First-principles data

Task: estimate the RPBE on rescaled r2SCAN geometries result for He trapped at a vacancy of Ni in Ni3Si (space group Pm-3m) (He next to 8 Ni and 4 Si) (remark: not checked against measurements).
Answer: Eb of interstitial He to the vacancy (no ZPE, Eb > 0 for attraction) 2.90 eV and trapping energy of interstitial helium at the vacancy (positive if trapping is favourable, including r2SCAN zero-point energy) 2.91 eV